Simulation summary

Au2PdSn [I-4m2]
functional: r2SCAN
bare conduction-electron plasma energy E_p: 6.45 eV
lowest bare plasma energy over all polarisations: 6.36 eV
plasmonic quality factor −ε_1/ε_2 at 633 nm: 0.47
solar absorptance at zero transmittance: 34 %
VLT (10 nm film): 26 %
hyperbolic bandwidth: 0.00 eV

FeI2Br [Imm2]
functional: r2SCAN+U+rVV10
Bader volume averaged over Fe sites: 12.5 Å3
Bader volume averaged over I sites: 43.3 Å3
Bader volume averaged over Br sites: 37.6 Å3

BaFe(PO4)2 [C2/m, No. 12]
functional: HSE06
calculated energy gap for one spin direction: 3.13 eV

Nb2NiSe4 [C2/m, No. 12]
functional: r2SCAN
distance between the nearest nickel and selenium atoms: 2.50 Å
distance between the nearest niobium and selenium atoms: 2.56 Å